formula  symmetry  system  theory  remark  result
CsCuBr3  C2221  -1.5% biaxial strain in the (010) plane  r²SCAN  -  maximum first-shell Cu–neighbour separation r_max 2.523 Å; perpendicular strain ε⊥ along the (010) normal 0.767 %
CoAu2Cu  C2/m  -1% biaxial strain in the (100) plane  GGA-PBEsol  -  maximum first-shell Cu–neighbour separation r_max 2.778 Å; perpendicular strain ε⊥ along the (100) normal 0.931 %
Ga4CuRu  Pmmm  (001)-plane biaxial strain: +0.75%  LDA  -  maximum first-shell Cu–neighbour separation r_max 2.545 Å; perpendicular strain ε⊥ along the (001) normal -0.549 %
Co3Ni3Cu2  Pmm2  +1% biaxial strain in the (100) plane  GGA-PBEsol  -  maximum first-shell Cu–neighbour separation r_max 2.542 Å; perpendicular strain ε⊥ along the (100) normal -0.648 %
CuAgInSn  P3m1  +1% biaxial strain in the (10-10) plane  GGA-PBEsol  doubtful  maximum first-shell Cu–neighbour separation r_max 2.696 Å
Cu2WS2Se2  P2  +3% uniaxial strain along [010]  rev-vdW-DF2  -  maximum first-shell Cu–neighbour separation r_max 2.840 Å
příbramite (CuSbSe2)  Pnma  +3% biaxial strain in the (001) plane  r²SCAN  -  maximum first-shell Cu–neighbour separation r_max 2.442 Å; perpendicular strain ε⊥ along the (001) normal -2.894 %
Sn2Cu3Ag3  Pmm2  (100)-plane biaxial strain: +0.75%  LDA  -  maximum first-shell Cu–neighbour separation r_max 3.102 Å; perpendicular strain ε⊥ along the (100) normal -0.927 %
GaCu2Ag3Ni2  Pmmm  (001)-plane biaxial strain: -3%  GGA-PBE  -  maximum first-shell Cu–neighbour separation r_max 2.754 Å
CuGe3Te4  Cmmm  -  GGA-PBE  -  maximum first-shell Cu–neighbour separation r_max 2.862 Å
Ni3AgCu2Bi2  Pmm2  -1.6% uniaxial strain along [010]  GGA-PBE  -  maximum first-shell Cu–neighbour separation r_max 2.933 Å; average transverse strain 0.718 %
monoclinic dicopper tin trisulfide  -  (001)-plane biaxial strain: -1.2%  r²SCAN  -  maximum first-shell Cu–neighbour separation r_max 2.313 Å; perpendicular strain ε⊥ along the (001) normal 0.943 %